When the ligand-loss step on Al/Ir-terminated IrAl(110) (Ir(CH3CH(CH2)CH3)F5* → IrF5* + CH3CH(CH2)CH3*) is calculated with r²SCAN+rVV10//rev-vdW-DF2 (remark: this method puts whole depositions too far uphill; a bond is so stretched that an adsorbate may be little more than its pieces), the reaction energy (each species adsorbed separately) is -0.30 eV.
When the gas-phase dissociative electron attachment e⁻ + IrCp(SMe2) → IrCp⁻ + Me2S is calculated with ωB97M-V//ωB97X-D3(BJ) (remark: not checked against measurements; a ground state's spin is unsure), the thermochemical threshold energy at 0 K is 0.92 eV.
When wurtzite AlN with Gd on 16.7% of the cation sites ((0001) film at +1% biaxial strain, one quasi-random Al40Gd8N48 cell, uniform polarization reversal through the layered hexagonal structure) is calculated with r2SCAN meta-GGA (remark: the same calculation in r2SCAN+rVV10 missed its lab check; real films switch at far lower fields), the intrinsic coercive field from the path's steepest slope (forward) is 31.8 MV/cm and the intrinsic coercive field from the path's steepest slope (backward) is 31.2 MV/cm.
When monoclinic (P21/c) Hf0.5Zr0.5O2 with Ti on 12.5% of the cation sites (clamped to the polar phase's (001) plane at +2% biaxial strain, in its own lowest orientation, one quasi-random Hf14Zr14Ti4O64 cell) is calculated with r²SCAN+rVV10, the density is 7.578 g/cm³ and the effective polar phonon frequency is 336 cm-1.
We ran ωB97M-V//ωB97X-D3(BJ) on gaseous Ni(NH2)2 (name: diamidonickel) (remark: a ground state's spin is unsure; spin-contaminated) and found that its change in the cation's energy on relaxing from the neutral's geometry is -0.04 eV.
When perovskite BaTiO3 with 2 Ta for Ti and 1 Ba vacancy in 8 formula units (lowest arrangement found, stress-free, space group Cm) is calculated with DFT (PBEsol) (remark: not checked against measurements), the lowest zone-center optical phonon (39-atom cell, no LO-TO splitting) is 76 cm-1 and the highest zone-center optical phonon (39-atom cell, no LO-TO splitting) is 826 cm-1.
We ran RPBE//r²SCAN+rVV10 on the reaction Ga* + 3 F* + SiCl4(g) → Ga vacancy + GaF2Cl(g) + SiFCl3(g) at a top Ga atom (originally bonded to 5 F) on GaF3(01-12) at its fivefold site (2.01 nm² cell) (remark: r2SCAN+rVV10 missed its lab check on which materials etch) and found that its overall reaction energy per atom removed is 1.42 eV.
When SiHOC(CH3)(CHC(CH3)(O))/Ru(10-11) is calculated with RPBE//rev-vdW-DF2 (remark: the same calculation in rev-vdW-DF2 missed its lab check; some starts fell apart, so it may be short-lived), the formation energy (against CH4(g), H2O(g), SiH4(g) and H2(g)) is 4.63 eV.
When the aqueous reaction HF + H4O7Si4 (SMILES O[Si]12O[SiH]3O[SiH](O[SiH](O3)O1)O2) → H5FO7Si4 (SMILES O[SiH]1O[SiH]2O[SiH](O1)O[Si](O)(F)O2) (undissociated molecules at 1 mol/L in pure water, no explicit solvent) is calculated with r²SCAN-D4/SMD//B3LYP-D4 (remark: checked against only a few measurements; the continuum hydrates HF too weakly), the Gibbs energy of reaction at 25 °C is -86.2 kJ/mol.
When Mg on Ga's site in zinc-blende GaSb (F-43m) (with the pure elements as reservoirs) is calculated with rev-vdW-DF2 with HSE06 band edges (remark: an unsure finite-size correction; not checked against measurements), the formation energy with Fermi level in mid gap is 0.05 eV and the most stable charge with Fermi level in mid gap is -1 e.
When the gas-phase ion-pair formation e⁻ + Ta(iPr)Cl4 → TaCl4⁻ + iPr⁺ + e⁻ is calculated with B2GP-PLYP-D3(BJ)//ωB97X-D3(BJ) (remark: not checked against measurements; a ground state's spin is unsure), the thermochemical threshold energy at 0 K is 7.81 eV.
We ran PBEsol ΔSCF on r²SCAN+rVV10 geometries on a surface Zr atom (bonded to 6 O, and to O of the adsorbate; 1.2 Å below the adsorbate-free surface's top heavy atom) beside reacted H2O (split into OH (on Zr) and H (on O)) on clean (-111)-oriented monoclinic ZrO2 surface (coverage 0.75 per nm²) (remark: its lab check passed, but had no case like this; other products may be lower; less sure for a transition metal in a compound) and found that its core-level Zr 3d5/2 binding-energy shift (relative to the substrate's own line) is -0.16 eV.
When H2 adsorbed on a full inhibitor layer of pivalic acid (bound by tBuCOOH + OH* → C5H9O2* + H2O; 2.8 per nm²) on a-SiO2 with a surface OH coverage of 4.1 per nm² (1.45 nm² cell, gas at 10 Pa) is calculated with transition-state theory on ωB97M-V//r²SCAN+rVV10 (remark: r2SCAN+rVV10 missed its lab check on layers' densities and losses; one patch of a glass that a learned potential made; the slab has a lower form), the log10 of the equilibrium fractional coverage by the intact molecule, ignoring reactions (250 °C) is -7.1.
We ran ωB97M-V//ωB97X-D3(BJ) on the gas-phase dissociative ionization e⁻ + CF3SO3H → CF3SO2 + OH⁺ + 2 e⁻ (parent molecule: trifluoromethanesulfonic acid) (remark: not checked against measurements) and found that its thermochemical threshold energy at 0 K is 16.71 eV.
We ran r²SCAN+rVV10 on the reaction OH* + PhSH → SPh* + H2O (PhSH = benzenethiol) on amorphous Al2O3 with 7.2 OH per nm² (1.11 nm² cell) (remark: this method missed its lab check on barriers; a lower path may exist; one patch of a glass that a learned potential made; the slab has a lower form) and found that its activation barrier (from the adsorbed state) is 0.76 eV and its transition-state energy (relative to the separated reactants) is -0.31 eV.
We ran r2SCAN meta-GGA on O hopping between interstitial positions in W (No. 229) (remark: this method missed its lab check on diffusivities) and found that its migration barrier for diffusion in three dimensions (without zero-point energy) is 0.15 eV and its migration barrier for diffusion in three dimensions (with zero-point energy) is 0.12 eV.
We ran r²SCAN+rVV10 on the reaction Si-O + HF → Si-F + H-O of one molecule with one Si-O bond in porous carbon-doped oxide (SiCOH) with a methyl-to-silicon ratio of 2:3 (Si27C18O45H54 supercell) (at one 1.62 Å bond picked as typical, with the attacked Si bonded to 3 O and 1 C, and the leaving O to 2 Si at an angle of 139° to the bond, at the transition state) (remark: the glass is a bond-switching model; the highest of 2 saddles) and found that its distance from the attacked Si to the leaving O is 1.81 Å, its distance from the attacked Si to the molecule's F is 1.92 Å, its distance from the molecule's F to the transferred H is 1.41 Å and its distance from the leaving O to the transferred H is 1.04 Å.
When the first transition state (TS1) along the pathway by which HF breaks the Si–Ge bond of Si(SiH3)2(OH)-GeH3 (a cluster representing SiGe) in water (3 further explicit waters, etchant at 1 mol/L, associative path; at this point: Si-F forms and 2 H transfers) is calculated with ωB97M-V/SMD//B3LYP-D4, the Si-Ge Wiberg bond order (bond to the leaving group) is 0.76, the intrinsic atomic orbital charge on the central Si is 0.76 e, the intrinsic atomic orbital charge on the leaving Ge is 0.01 e and the Si-F Wiberg bond order (forming bond) is 0.31.
When the gas-phase reaction Al(CH3)BrCl → AlBr + CH3Cl is calculated with PBE0-D3(BJ) (remark: the same calculation in ωB97M-V missed its lab check on main-group barriers), the activation enthalpy at 298 K (one step) is 413.6 kJ/mol and the activation entropy at 298 K and 1 bar (one step) is 5 J/(mol K).
We ran LAK on r²SCAN geometries on an O atom (neighbours Ga at 1.84 Å (which has 4 O), Zn at 2.02 Å (4 O), In at 2.19 Å (6 O), In at 2.46 Å (5 O); 2.84 Å from the defect) at an O vacancy (charge +1; the missing O was bonded to 1 In, 1 Ga and 1 Zn; nearest metals In at 1.9 Å, Zn at 2.0 Å, Ga at 2.7 Å, Zn at 3.4 Å and Ga at 3.5 Å) in amorphous indium gallium zinc oxide with an atomic ratio of In:Ga:Zn = 1:2:1 (remark: a learned potential made the glass; it may ionize in a larger cell; this form is never the stable one in HSE06) and found that its net s spin on the atom (in its PAW sphere) is 0.010 electrons and its net p spin on the atom (in its PAW sphere) is 0.054 electrons.
When the surface reaction CH2C(CH2)NH2* → CH2C(CH2)NH* + H* on the Ni-terminated δ-Ni2Si(100) surface (axes b < a < c) is calculated with r²SCAN+rVV10//rev-vdW-DF2 (remark: not checked against measurements), the reaction energy (each species adsorbed separately) is 0.48 eV.
We ran transition-state theory on HSE06-D3(BJ)//r²SCAN+rVV10 on the reaction [C4H7O2]* + HfCp(NMe2)3 → NMe2* + [C4H7O2]Hf(C5H5)(NMe2)2 (HfCp(NMe2)3 = (cyclopentadienyl)tris(dimethylamido)hafnium) at a full inhibitor layer of butanoic acid (bound by nPrCOOH + NH2* → C4H7O2* + NH3; 4.3 per nm²) on non-crystalline Si3N4 with 4.3 surface NH2 and 4.3 surface NH per square nanometer (1.16 nm² cell, gas at 10 Pa) (remark: not checked against measurements; from a constrained structure, not a true saddle; its edge-sharing tetrahedra may be unusually reactive; one patch of a glass that a learned potential made; the final products' energy is unknown; the slab has a lower form; with estimated vibrations) and found that its log10 of the net rate per site in s⁻¹, ignoring competing reactions (150 °C) is -78.7, its log10 of the net rate per site in s⁻¹, ignoring competing reactions (250 °C) is -64.5 and its log10 of the net rate per site in s⁻¹, ignoring competing reactions (350 °C) is -54.8.
When the gas-phase dissociation AlH(OEt) → AlH + OEt is calculated with PBE0-D3(BJ)//ωB97X-D3(BJ) (remark: not checked against measurements; a structure keeps a stray imaginary mode), the bond dissociation energy at 0 K is 3.36 eV.
We ran one-shot HSE06 on r²SCAN+rVV10 orbitals and geometries on a free-standing rutile (P42/mnm) TiO2(101) slab with 6 cation layers (2×1 cell, with 1 NH3 taken up on each face per 50 Å² cell) (remark: not checked against measurements; sensitive to the arrangement of H; the k-mesh can miss a band edge) and found that its ionisation energy (mean of both faces) is 6.40 eV.
When the gas-phase reaction OsO2 → OsO + O is calculated with ωB97M-V//PBE0-D3(BJ) (remark: not checked against measurements; unsure, as CCSD(T) disagrees; spin-orbit coupling is treated only roughly; a ground state's spin is unsure), the bond dissociation enthalpy at 298 K is 595.9 kJ/mol, the Gibbs energy of reaction at 298 K and 1 bar is 560 kJ/mol, the Gibbs energy of reaction at 500 K and 1 bar is 536 kJ/mol and the Gibbs energy of reaction at 700 K and 1 bar is 510 kJ/mol.
We ran HSE06 on r²SCAN+rVV10 geometries on vacancy-compensated Sc-doped Pca2₁ Hf0.5Zr0.5O2, Sc on 18.8% of cation sites and vacancies on 4.69% of O sites (stress-free, one quasi-random Hf13Zr13Sc6O61 cell) (remark: not checked against measurements; the polar phase is strongly distorted; a more distorted form of the stress-free polar phase is lower) and found that its calculated band gap (counting any defect levels) is 5.33 eV.
We ran HSE06 hybrid DFT on the complex formed by H in an interstitial position and a Mg monovacancy in rock-salt MgO (charge +1, spin 1, about Cs symmetry, nucleus: O with 5 Mg at 2.12 to 2.24 Å, with the most spin) (remark: HSE06, which gave the structure, may spread the hole too far) and found that its net p spin on the atom (in its PAW sphere) is 0.613 electrons.
We ran ωB97X-D3(BJ) on gaseous BrCN (name: cyanogen bromide) and found that its harmonic wavenumber (mode 1 of 4 in ascending order) is 377 cm-1, its harmonic wavenumber (mode 2 of 4 in ascending order) is 377 cm-1, its harmonic wavenumber (mode 3 of 4 in ascending order) is 610 cm-1 and its harmonic wavenumber (mode 4 of 4 in ascending order) is 2360 cm-1.
We ran r2SCAN meta-GGA on an O atom (bonded to 3 In at 2.08 to 2.12 Å) in amorphous In-Zn oxide (In:Zn = 1:1) (defect-free, quenched sample 1) (remark: such values missed their lab check; a learned potential made the glass) and found that its quadrupole coupling C_Q of ¹⁷O is 4.29 MHz and its field-gradient asymmetry η is 0.84.
When an S atom (bonded to 2 H, and to Mo of the surface) of intact adsorbed H2S on O-covered Mo(110) (0.50 ML, threefold sites, 2×1) (coverage 0.89 per nm²) is calculated with r²SCAN+rVV10 (remark: at best metastable, as a reacted form is lower), the bond length S-H is 1.35 Å, the bond length S-Mo (to the surface) is 2.63 Å and the height above the adsorbate-free surface's top heavy atom is 1.5 Å.
We ran RPBE on a cluster of 3 Ag atoms on TiN(111) where the next N layer is replaced in full by O (lowest form found, unreacted with the surface) (remark: the same calculation in r2SCAN+rVV10 missed its lab check; a cluster changed between flat and heaped in this method; an idealized termination) and found that its binding energy per atom against isolated adatoms (positive if bound) is 0.67 eV, its energy to detach one atom as an isolated adatom is 1.33 eV, its energy per atom relative to the bulk metal is 0.81 eV and its binding energy per atom against free atoms (positive if bound) is 1.20 eV.
We ran r²SCAN on r²SCAN+rVV10 geometries on an N atom (in C6H18HfN3; bonded to 2 C and Hf) of the adsorbed product of the step Hf(NMe2)4 → Hf(NMe2)3* + NMe2* on adsorbate-free Ir(111) (coverage 0.98 per nm²) (remark: the product may have lower forms) and found that its Bader charge of N (ground state) is -1.31 e.